Calculated properties

formula	space group	case	method	work function φ [eV]
Ca$_2$Al$_7$	R$\bar{3}$m	(10$\bar{1}$7) face	DFT (LDA)	3.67